{"compound": "trigonal Ba2TiVS6", "space_group": "P-3m1", "system": "(02-21) surface", "method": "r2SCAN meta-GGA", "surface energy γ [J m⁻²]": 0.36}
{"compound": "tetragonal CaCo2Ge2", "space_group": "I4/mmm", "system": "(116) surface", "method": "r2SCAN meta-GGA", "electron work function [eV]": 3.82}
{"compound": "rhombohedral YAgS2", "space_group": "R3m", "method": "HSE06+D3", "theoretical Eg [eV]": 2.54}
{"compound": "orthorhombic Ba8Sr8PbTi15O48", "space_group": "Imm2", "system": "(110) surface", "method": "r2SCAN meta-GGA", "surface energy γ [J m⁻²]": 1.10}
{"compound": "orthorhombic Zr2Ni3Si4", "space_group": "Cmce", "method": "DFT (PBEsol)", "mean atomic volume [Å^3/atom]": 13.4}
{"compound": "Cd2ZnTe3", "space_group": "Imm2", "method": "r2SCAN meta-GGA", "r2SCAN-calculated ε_inf": 7.68}
{"compound": "tetragonal MgInAlTe4", "space_group": "I-4", "method": "r²SCAN+rVV10", "shear modulus μ [GPa]": 16, "Young's modulus E [GPa]": 41}
{"compound": "monoclinic LaVO4", "space_group": "P21/c", "method": "derived from HSE06, and from the study of doping limits (r²SCAN, against HSE06's band edges)", "separation of the n-type and p-type Fermi-level pinning energies [eV]": 3.08}
{"compound": "PbFCl-type BiOBr", "method": "r2SCAN meta-GGA", "formation energy per atom [eV per atom]": -1.24, "experiment": "formation enthalpy = -297 kJ/mol"}
{"compound": "monoclinic Ge2IrSi21O48", "space_group": "C2", "method": "r2SCAN meta-GGA", "remark": "the magnetic order is undecided", "magnetic moment per atom [μB/atom]": 0.01}
{"compound": "orthorhombic CaPtCd", "space_group": "Pnma", "system": "(101) surface", "method": "r2SCAN meta-GGA", "surface energy γ [J m⁻²]": 0.94}
{"compound": "orthorhombic Fe5Pt", "space_group": "Cmmm", "method": "r2SCAN meta-GGA", "shear modulus μ [GPa]": 84, "Young's modulus E [GPa]": 219}
{"compound": "rhombohedral Mg4Zn12SeS15", "space_group": "R3m", "method": "evGW0", "theoretical Eg [eV]": 4.18}
{"compound": "Pb8Zr7VO24", "space_group": "Pm-3m", "method": "r²SCANh", "remark": "the magnetic order is undecided", "magnetic moment per atom [μB/atom]": 0.03}
{"compound": "Mg2GeO4", "space_group": "Imma", "method": "r2SCAN meta-GGA", "density [g/cm³]": 4.26, "E_hull (compound itself excluded from the hull) [meV per atom]": 52, "cohesive energy of the solid [eV per atom]": 5.18, "experiment": "Mg2GeO4 (orthorhombic, Pnma): density = 4.02 g/cm³"}
{"compound": "half-Heusler MgCuSb", "system": "(110) surface", "method": "r²SCAN+rVV10", "electron work function [eV]": 3.96}
{"compound": "BaSr2Y2Cu2PtO10", "space_group": "Cm", "method": "r²SCAN+rVV10", "smallest separation ΔE_min to the next band for near-edge hole states [eV]": 0.24, "hole effective mass in the lightest direction [m_e]": 3.16, "maximum eigenvalue of the hole effective-mass tensor [m_e]": 45.67, "energy separation between the VBM and the opposite-spin valence band edge [eV]": 0.04, "vertical energy spacing from the valence band edge to the next band below [eV]": 0.61}
{"compound": "orthorhombic MgRhSi", "space_group": "Pnma", "system": "(112) surface", "method": "r2SCAN meta-GGA", "surface energy γ [J m⁻²]": 1.36}
{"compound": "monoclinic In5P3Te3", "space_group": "Pc", "method": "r²SCAN+rVV10", "formation energy per atom [eV per atom]": -0.37}
{"compound": "trigonal EuGeBr", "space_group": "P-3m1", "method": "r²SCAN+rVV10", "density [g/cm³]": 5.92, "E_hull (compound itself excluded from the hull) [meV per atom]": 56, "cohesive energy of the solid [eV per atom]": 4.07, "DOS at the Fermi level [per eV per atom]": 0.22}
{"compound": "Sr2CuSi", "space_group": "Amm2", "method": "r2SCAN meta-GGA", "density [g/cm³]": 3.94, "E_hull (compound itself excluded from the hull) [meV per atom]": 56, "cohesive energy of the solid [eV per atom]": 3.34, "DOS at the Fermi level [per eV per atom]": 0.48}
{"compound": "K2Cu2ZrTe4", "space_group": "Fmm2", "method": "r²SCAN+rVV10", "formation energy per atom [eV per atom]": -0.77}
{"compound": "orthorhombic Ti4ZnN2", "space_group": "Cmcm", "system": "(130) surface", "method": "RPBE", "DFT-RPBE adsorption energy E_ads of N [eV]": -2.33}
{"compound": "MAX-phase Nb2GaC", "method": "DFT (PBEsol)", "mean atomic volume [Å^3/atom]": 14.2}
{"compound": "tetragonal Ca2AgZn", "space_group": "P4/mmm", "system": "neutral Vac_{Zn} defect", "method": "r²SCAN+rVV10", "vacancy-induced change in total magnetic moment [Bohr magnetons]": 0.00}
{"compound": "monoclinic In2GeSe4", "space_group": "C2/m", "system": "(100) surface", "method": "r²SCAN+rVV10", "surface energy γ [J m⁻²]": 0.26}
{"compound": "monoclinic SrCa7Ge16O40", "space_group": "C2", "method": "HSE06 hybrid DFT", "formation energy per atom [eV per atom]": -2.14}
{"compound": "hexagonal Co3GaPb2", "space_group": "P6/mmm", "system": "(30-31) surface", "method": "r2SCAN meta-GGA", "surface energy γ [J m⁻²]": 0.63}
{"compound": "monoclinic Cu2Al2Te3S", "space_group": "C2", "system": "neutral Vac_{Cu} defect", "method": "r2SCAN meta-GGA", "vacancy-induced change in total magnetic moment [Bohr magnetons]": 0.00}
{"compound": "MgSc2Se4 spinel", "system": "H_{i} defect", "method": "r²SCAN+rVV10, against HSE06's band edges", "trap depth of the deepest defect level, relative to the nearest band edge [eV]": 0.54, "donor CTL below the CB minimum [eV]": 0.54, "acceptor ionization energy [eV]": 1.48}
{"compound": "orthorhombic Dy2TeS2", "space_group": "Immm", "method": "HSE06 with spin-orbit coupling where it matters, at 300 K", "remark": "without spin-orbit coupling", "valence-band DOS effective mass md* from HSE06 [m_e]": 0.76}
{"compound": "defect chalcopyrite HgGa2Se4", "space_group": "I-4", "system": "neutral Vac_{Se} defect", "method": "r²SCAN+rVV10", "vacancy-induced change in total magnetic moment [Bohr magnetons]": 0.00}